Simulation summary

| crystal | space group | case | functional | result |
|---|---|---|---|---|
| C6H14N4O4Te2 | P-1 | at 2 GPa | DD-RSH-CAM | theoretical band gap 3.61 eV |
| CoRuMo | P2₁/m | - | MACE-MPA-0 (machine-learned potential) | formation energy 0.04 eV per atom |
| Li2SnSe2Te | Cmc21 | at 0.5 GPa | DFT-PBEsol | hole mass (harmonic mean over directions) 0.532 m_e |
| chalcopyrite lithium gallium telluride | - | - | DFT (LDA) | volume 28.2 Å³ per atom |